Computed values

## AuAg₂In [I4/mmm, no. 139]
HISS results
volume: 18 Å³ per atom

## MgCd₂ZnS₄ [P-42m, no. 111]
PBEsol results
remark: without LO-TO splitting
highest zone-center phonon frequency: 340 cm⁻¹